When a neutral Br atom interacting with a neutral Ag atom in vacuum (lowest-energy electronic solution found, interaction potential in units of the bare nucleus–nucleus Coulomb energy) is calculated with scalar-relativistic r2SCAN (remark: not checked against measurements), the screening function χ at an internuclear separation of 2.2 Å is -0.000254.

We ran rev-vdW-DF2//r2SCAN+rVV10 on the removal of one surface atom as AlF3(g) on rearranged F-bearing amorphous Al₂O₃ surface at an adsorbed HF coverage of 5.4 nm⁻² (surface unit cell of 1.11 nm²) (remark: not checked against measurements; a rebuilt layer, which a real surface needn't reach; an upper bound; one patch of a glass that a learned potential made) and found that its E_removal (easiest site found, any ligands from the surface) is 3.07 eV.